According to HSE06 ΔSCF on r2SCAN+rVV10 geometries, a C atom (bonded to 3 H and C) of gaseous dicarbonyl(cyclopentadienyl)(ethyl)ruthenium (RuCpEt(CO)2) (free molecule) (remark: its lab check passed, but lacked some of these elements) has a C 1s XPS binding energy on the vacuum scale with single-line experimental calibration of 290.10 eV and a C 1s chemical shift referenced to the carbon atom bonded to 4 H in the free CH4 molecule of -0.74 eV. At the HSE06 at r2SCAN's lattice level, a substitutional Hf impurity at the Si site adjacent to a substitutional C impurity at the Si site in alpha-quartz SiO2 [#154] (charge 0, C1 symmetry, local vibrational mode: the highest of 5, in a phonon gap) (remark: its lab check passed, but had no case like this; the structure may be metastable in r2SCAN) shows a mode frequency (harmonic) of 1063 1/cm.